{"compound": "AlNbAs2Br2", "system": "sheet, +1.6% biaxial strain in its plane", "method": "HSE06@PBE", "remark": "doubtful", "conduction band minimum below the vacuum level [eV]": 4.57}
{"compound": "Tl2ClI", "system": "sheet, +1.5% biaxial strain in its plane", "method": "PBE", "remark": "doubtful", "conduction band minimum below the vacuum level [eV]": 2.85}
{"compound": "cadmium diiodide", "system": "two-dimensional crystal, under an in-plane biaxial strain of +2%", "method": "r2SCAN", "conduction band minimum below the vacuum level [eV]": 3.84}
{"compound": "Bi3SbS3Te3", "system": "two-dimensional crystal, under an in-plane biaxial strain of -2%", "method": "PBE+D3", "remark": "doubtful", "conduction band minimum below the vacuum level [eV]": 4.37}